DFT results

Calculations on an ordered monolayer of the carboxylic acid C12H24O3 (R-COOH → RCOO* + H*, R = 11-hydroxyundecyl, H* on a surface anion) on adsorbate-free Cu2O(111) with r2SCAN+rVV10 on rev-vdW-DF2 geometries (remark: not checked against measurements; a non-stoichiometric surface may be more stable; a small difference, which magnifies errors; at one density or more, not every molecule is bonded to the surface; at one density or more, protons moved, so the layer isn't quite the equation's product; at one density or more, includes a rearrangement of the surface) yield a differential reaction energy per molecule from 3.23 to 4.84 molecules/nm² (negative = favorable) of -2.1 eV.